Crystal & Symmetry & System & Theory & Vacuum work function [eV] & experimental value \\
\hline
α-MoSi₂ & - & (1 0 1) facet & DFT (r2SCAN) & 5.1 & MoSi2 (I4/mmm): work function 4.73 eV \\
tetragonal Li₂SrBi₂ & P4/nmm & (1 1 2) facet & DFT (r2SCAN) & 4.0 & - \\
orthorhombic Sc₂Pt & Pnma & (1 1 2) facet & DFT (r2SCAN) & 3.5 & - \\
orthorhombic ZrTi₂Ni & Cmcm & (0 4 1) facet, no spin & DFT (r2SCAN) & 3.6 & - \\
orthorhombic Zr₄GaC₂ & Cmcm & (1 3 0) facet & DFT (r2SCAN) & 3.7 & - \\
tetragonal ThIr₂Si₂ & P4/nmm & (1 0 1) facet & DFT (r2SCAN) & 3.5 & - \\
CuAl2-type Mn₂B & - & (3 1 0) facet & DFT (r2SCAN) & 4.2 & - \\
trigonal Zr₆N & P-31m & (21-31) facet & DFT (r2SCAN) & 3.5 & - \\
hexagonal Zr₂GaN & P6₃/mmc & (10-10) facet & DFT (r2SCAN) & 3.6 & - \\
orthorhombic V₁₂CrSi₃ & Pmmm & (1 1 4) facet & DFT (r2SCAN) & 4.0 & - \\
tetragonal ZrNbGa & I4/mmm & (0 0 1) facet & DFT (r2SCAN) & 3.2 & - \\
tetragonal MnGaGe & P4/nmm & (1 0 0) facet & DFT (r2SCAN) & 4.2 & - \\
tetragonal Ti₄WIr₃ & I4/mmm & (2 1 3) facet & DFT (r2SCAN) & 3.9 & - \\
orthorhombic Mg₂Hg & Pnma & (2 1 0) facet & DFT (PBEsol) & 3.9 & - \\
trigonal Hf₆CN₂ & P-31m & (2-1-11) facet & DFT (r2SCAN) & 4.0 & - \\
YMg4Pd & Cmcm & (001) surface & DFT (r2SCAN) & 3.3 & - \\
tetragonal In₈Se & I4/mmm & (3 0 1) facet & r2SCAN+rVV10 & 4.2 & - \\
cubic Y₃AlN & Pm-3m & (1 1 0) facet & DFT (r2SCAN) & 2.6 & - \\
tetragonal Zr₄Ru & I4/m & (1 2 0) facet & DFT (r2SCAN) & 3.6 & - \\
monoclinic Ac₅Pt₂O₁₂ & C2/m & (1 0 -1) facet & DFT (r2SCAN) & 3.3 & - \\
Hf2Ni3P3 & Pnma & (102) surface, no spin & DFT (r2SCAN) & 3.9 & - \\
α-Ta₅Si₃ & I4/mcm & (3 2 1) facet & DFT (r2SCAN) & 4.3 & - \\
monoclinic Ti₅Os & C2/m & (2 0 -1) facet & DFT (r2SCAN) & 3.5 & - \\
hexagonal ZrAgZn & P6₃/mmc & (11-20) facet & DFT (r2SCAN) & 4.5 & - \\